Simulation summary

With r2SCAN meta-GGA, we obtain for AlGa2PAs2 (I-4m2) (+2% uniaxial strain along [100]) (remark: without LO-TO splitting) a maximum zone-center phonon frequency (no LO-TO splitting) of 389 cm^-1.

Calculations on CuPN2 (I-42d) (-2.4% uniaxial strain along [001]) with DFT (PBEsol) yield an elastic strain energy of 3.645 meV atom⁻¹ and a stress along the uniaxial loading direction (positive for tension) of -4.996 GPa.

Calculations on ordered BeTe0.75Se0.25 (Amm2) (biaxially strained by +3% in the (010) plane) with HISS yield a lowest q = 0 optical phonon frequency ν_opt (minus sign if imaginary) of 34.83 cm^-1.

With r2SCAN meta-GGA, we obtain for SnSi9 (Imm2) a hole effective mass m_h* harmonically averaged over directions of 0.268 m_0 and a highest Gamma-point phonon wavenumber of the calculated cell of 505.7 cm^-1.

Calculations on CaTi2Pt2 (I4/mmm) with r²SCAN+SOC yield an average volume per atom of 20.0 A^3/atom.

Calculations on Mg2CdO3 (C2/c) (on the lattice of Mg2ZnO3) with HSE06 hybrid DFT yield a calculated band gap of 3.72 eV.

With r2SCAN meta-GGA, we obtain for MoPd3 (P63/mmc) a DOS within ~0.2 eV of E_F of 0.846 states/eV per atom.

Calculations on Hf2C (P-3m1) (at the lattice parameters of Ta2C) with DFT (PBEsol) yield a lowest q = 0 optical phonon frequency ν_opt (minus sign if imaginary) of 156.3 cm^-1.

Calculations on KBrCl2 (R-3m) with r2SCAN meta-GGA yield a cell length a of 5.018 Å, a cell parameter along the c axis of 22.13 Å, a crystal density of 1.960 g/cc, a mean distance to the closest neighbouring atom of 2.600 Å, a shortest Cl nearest-neighbour distance of 2.411 Å and a longest Cl–neighbour distance in the first coordination sphere of 2.411 Å.

Calculations on ZrTa3C4 (Pm-3m) with optB88-vdW yield an average volume per atom of 11.6 A^3/atom.

With N12, we obtain for Cd3HgS2Te2 (P3m1) a C44 of 12.64 GPa, a ν_H of 0.350, a speed of sound (longitudinal, polycrystalline) of 3.301 km/s, a polycrystalline transverse sound velocity of 1.585 km/s and a Debye temperature from elastic wave velocities of 171.2 K.

With optB86b-vdW, we obtain for SrCu2O2 (I41/amd) (-2% [001] uniaxial strain) an average volume per atom of 14.6 A^3/atom.

With r2SCAN meta-GGA, we obtain for CsYCdCl6 (P312) an electron effective mass of 0.83 m_0.

Calculations on Hf2CuC (P63/mmc) with SevenNet-l3i5 (machine-learned potential) (remark: without LO-TO splitting) yield a maximum zone-center phonon frequency (no LO-TO splitting) of 522 cm^-1.

With PBEsol+D3(BJ), we obtain for CsAuO2 (C2/m) (remark: doubtful: it relaxed to a cell whose proportions differ from the given one's by over 8%) an average volume per atom of 18.9 A^3/atom.

With PET-OMat-S+D3(BJ) (machine-learned potential), we obtain for Li2AlGaS3Se (P1) a compression modulus of 48 GPa.